Computed values

| compound | space group | case | method | remark | computed band-gap energy [eV] |
|---|---|---|---|---|---|
| AgHf2Sb3 | P-4m2 | - | LDA | - | 0.00 |
| CeYCo4Si4 | C2/m | +2% biaxial strain in the (001) plane | LDA | - | 0.00 |
| SbB7N8 | Pmm2 | - | WC | - | 0.00 |
| SrCu2N2 | P2/m | +1.5% biaxial strain in the (010) plane | r2SCAN+D3(BJ) | - | 0.00 |
| Ba2TiPbO6 | Amm2 | - | r²SCAN | - | 0.97 |
| Sn4Te3Se | R3m | on the lattice of Ge4Te3Se | HSE | doubtful: the step to a band edge, which was taken from another method's bands, may not hold here | 0.00 |
| PbSnCl6 | R3 | - | PBE+D3(BJ) | - | 2.51 |
| BaSrZr2O6 | Amm2 | - | HSE06@PBE | - | 5.15 |